Calculated properties

| crystal | symmetry | case | functional | result |
|---|---|---|---|---|
| MgHfF6 (magnesium hafnium fluoride) | Fm-3m | (100) facet, terminated by half a layer of F, with MgHfF4 beneath | r2SCAN meta-GGA | position of filled surface states above the valence band edge 0.41 eV; average surface stress (fxx + fyy)/2 (positive in tension) 0.9 N/m |
| BaGa2O4 (barium gallium oxide) | Cmc21 | (110) facet, GaO2-terminated, with Ba beneath | r2SCAN meta-GGA | position of filled surface states above the valence band edge 0.90 eV; average surface stress (fxx + fyy)/2 (positive in tension) 0.2 N/m |
| pseudowollastonite-type SrGeO3 | C2/c | (110) surface, ending in half a plane of SrO2 over O | r2SCAN meta-GGA | position of filled surface states above the valence band edge 0.81 eV; average surface stress (fxx + fyy)/2 (positive in tension) 0.1 N/m |
| BaCa4Cu2N4 (barium calcium copper nitride) | P4/ncc | (110) facet, terminated by half a layer of Ba, with CuN2 beneath | r2SCAN meta-GGA | position of filled surface states above the valence band edge 0.12 eV; bulk CBM minus lowest unoccupied surface-state energy 0.13 eV; average surface stress (fxx + fyy)/2 (positive in tension) 0.7 N/m |
| BaSi2O5 | Pnma | (110) facet, O-terminated, with O and SiO beneath | r2SCAN meta-GGA | position of filled surface states above the valence band edge 2.11 eV; bulk CBM minus lowest unoccupied surface-state energy 0.14 eV; average surface stress (fxx + fyy)/2 (positive in tension) 1.8 N/m |
| Rb2PuCl5 | Pnma | (110) surface, ending in Cl over Cl | r2SCAN+rVV10 | position of filled surface states above the valence band edge 0.39 eV; average surface stress (fxx + fyy)/2 (positive in tension) 0.4 N/m |
| SrTeO3·H2O | P21/c | (010) facet, O-terminated, with Te beneath | r2SCAN+rVV10 | position of filled surface states above the valence band edge 0.20 eV; average surface stress (fxx + fyy)/2 (positive in tension) 0.5 N/m |
| SrHfO3 | Pnma | (001) surface, ending in 2 O over O | r2SCAN meta-GGA | position of filled surface states above the valence band edge 0.36 eV; bulk CBM minus lowest unoccupied surface-state energy 0.11 eV; average surface stress (fxx + fyy)/2 (positive in tension) 1.4 N/m |